Calculated properties

We ran B2GP-PLYP-D3(BJ)//ωB97X-D3(BJ) on the gas-phase dissociation Hf(NMe2) → Hf + NMe2 (remark: not checked against measurements; an atom's spin-orbit lowering may be too small) and found that its bond dissociation energy at 0 K is 4.03 eV.
When Ni in solid solution in Ru (space group P63/mmc, no. 194) is calculated with RPBE on r2SCAN geometries (remark: the same calculation in r2SCAN missed its lab check on differences between solutes), the Q_vac (equilibrium, from the most stable site) is 4.42 eV.
We ran PBE0-D3(BJ)//ωB97X-D3(BJ) on the polar dissociation of an isolated ScCl2Br molecule to ScClBr⁺ and Cl⁻ by electron impact (remark: not checked against measurements) and found that its thermochemical threshold Eth(0 K) is 8.64 eV.
We ran r2SCAN+rVV10 on an SnS-type monolayer of GeS (at +1% biaxial strain, relaxed from a polar start) (remark: not checked against measurements) and found that its minimum Ge–S distance for 5-fold coordinated Ge is 2.40 Å and its longest Ge-S distance for 5-coordinate Ge is 3.54 Å.
We ran ωB97M-V//ωB97X-D3(BJ) on the gas-phase dissociative ionization e⁻ + Rh(EtCp)(CO)2 → Rh(EtCp)(CO) + CO⁺ + 2 e⁻ (remark: not checked against measurements; a ground state's spin is unsure) and found that its thermochemical threshold Eth(0 K) is 16.32 eV.
When wurtzite-phase BeO (stress-free, single domain) is calculated with r2SCAN (remark: not checked against measurements), the elastic stiffness C11 is 462 GPa, the elastic stiffness C12 is 125 GPa, the elastic stiffness C13 is 87 GPa, the elastic stiffness C33 is 501 GPa and the elastic stiffness C44 is 149 GPa.
When LiSr2Ge3 (space group Fddd, no. 70) (crystal structure from r²SCAN, cell edges a, b, c in order of increasing length) is calculated with HSE06 + Boltzmann transport with a constant relaxation time (remark: the same calculation in r2SCAN missed its lab check on Hall coefficients for a constant mean free path; its Fermi surface is small, so slight doping could change this greatly; so anisotropic that a polycrystal's value can lie far from the mean), the ordinary RH at 295 K (H ∥ a, low-field limit, negative if electron-like) is 100 ×10⁻¹⁰ m³/C, the ordinary RH at 295 K (H ∥ b, low-field limit, negative if electron-like) is 70.6 ×10⁻¹⁰ m³/C, the low-field ordinary RH (295 K, H ∥ c) is -137 ×10⁻¹⁰ m³/C and the ordinary Hall coefficient R0 in the weak-field limit at 295 K, averaged over directions (negative for electron-like carriers) is 11.1 ×10⁻¹⁰ m³/C.
When MeNCH2 adsorbed on bare Cu(111) (adsorbed as the whole molecule, 1.14 per square nanometre) is calculated with r2SCAN+rVV10 (remark: this method missed its lab check), the electronic adsorption energy ΔE_ads, exothermic negative is -0.96 eV.